First-principles data

We ran r2SCAN+rVV10 on NaHgGaBr4 (space group C2/m) and found that its E_hull is 87 meV/atom, its cohesion energy is 2.53 eV/atom, its mass per unit volume is 4.46 g/cm3 and its ΔE_f with SOC is -0.967 eV/atom. We ran r²SCAN on CaPd2Zn3 (space group P6/mmm) and found that its cell volume per atom is 17.3 Å3/atom. When CsTl2SeF (space group P2_1/m) is calculated with r2SCAN+rVV10, the Tl–F nearest-neighbor distance is 2.34 Å, the Cs–F nearest-neighbor distance is 2.82 Å and the Tl–Se nearest-neighbor distance is 3.03 Å. We ran r2SCAN+rVV10 on NbMoSe4 (space group P-6m2) and found that its cell volume per atom is 21.4 Å3/atom. When Cs2YAcS4 (space group P2/m) is calculated with HSE, the calculated energy gap is 3.24 eV. When Cs4KZn3F12 (space group Im-3m) is calculated with r²SCAN, the Zn–F nearest-neighbor distance is 1.85 Å, the K–F nearest-neighbor distance is 2.51 Å and the Cs–F nearest-neighbor distance is 3.09 Å. When L21 MgNi2Sb is calculated with r²SCAN, the CIELAB lightness L* is 82, the color coordinate a* is -8, the colour coordinate b* is 12 and the C* is 14. When Ti2MnSi2 (space group P4/mbm) is calculated with r²SCAN, the reflectivity for light of wavelength 450 nm is 49 %, the reflectivity for light of wavelength 550 nm is 47 %, the reflectivity for light of wavelength 633 nm is 50 % and the reflectivity for light of wavelength 650 nm is 50 %. We ran r²SCAN on FeCr2Se4 (space group C2/m) and found that its cell volume per atom is 19.4 Å3/atom. When IrPd2Sb6 (space group P-31m) is calculated with r²SCAN, the Pd–Sb nearest-neighbor distance is 2.66 Å and the Ir–Sb nearest-neighbor distance is 2.67 Å. When Mn2TiSe4 (space group Cm) is calculated with r²SCAN, the K_0 is 52 GPa. We ran r²SCAN on CrCoNiRh (space group Pmmm) and found that its K_0 is 183 GPa.